| Formula | Space group | Case | Theory | Energy relative to the unstrained structure [meV/atom] | avg. in-plane stress (+ = tension) [GPa] |
|---|---|---|---|---|---|
| ilmenite-type GeMgO3 | R-3, no. 148 | biaxially strained by -1.5% in the (10-10) plane | r2SCAN meta-GGA | 5.080 | -5.698 |